Simulation summary

hafnium(IV) oxide in Pca2₁, La_Hf-Ta_Hf complex, charge -1, spin 1/2, about C1 symmetry, nucleus: Hf with 7 O at 2.03 to 2.27 Å, 3.43 Å from the atom with the most spin | hybrid DFT (HSE06) (remark: hardly checked against measurements for such a metal; the electron may be partly the host's own; the isotropic part lacks core polarization) | principal ¹⁷⁷Hf hyperfine value (smallest in size): 5.56 MHz | principal ¹⁷⁷Hf hyperfine value (middle in size): 5.88 MHz | principal ¹⁷⁷Hf hyperfine value (largest in size): 6.36 MHz
β-Si3N4 in P63/m, Hf on Si's site next to Si on N's site, charge 0, spin 1/2, on the N site with 3 Si at a mean 1.74 Å, about C1 symmetry, nucleus: Hf with 4 N at 2.02 to 2.83 Å, part of the defect, 2.68 Å from the atom with the most spin | hybrid DFT (HSE06) (remark: the isotropic part lacks core polarization) | principal ¹⁷⁷Hf hyperfine value (smallest in size): -3.39 MHz | principal ¹⁷⁷Hf hyperfine value (middle in size): -16.6 MHz | principal ¹⁷⁷Hf hyperfine value (largest in size): 27.9 MHz